With r²SCAN, we obtain for B substituting for Si at the (113) twin boundary in C54 TiSi2 (1.4 solutes/nm², a < b < c setting) (remark: not checked against measurements) a ΔE_seg, most stable site, referenced to the like site in bulk TiSi2 (negative for binding) of -1.74 eV.